Simulation summary

formula & space group & system & method & remark & result \\
\hline
TlBeCl$_3$ & C2/m & - & r2SCAN & - & hole eff. mass (directional harmonic avg.) 1.695 mₑ \\
ZnPtHfMg & F-43m & (110) slab, 6.8 Å thick film & LDA & doubtful: it includes the strain energy of another functional's geometry & surface energy γ 1.93 J/m^2 \\
CsAsH & C2/m & S substituting for As, 1 of 12 replaced & r2SCAN & - & calculated largest energy gap near the Fermi level 1.049 eV; calculated E$_{LUMO}$ − E$_{HOMO}$ 0.000 eV \\
Sn$_2$VTiS$_8$ & P2/m & nanosheet, 2-layer & r2SCAN & doubtful: the cells may differ in a second way, such as a distortion that only some of them made, so their differences needn't come from the stated change & WF 6.25 eV \\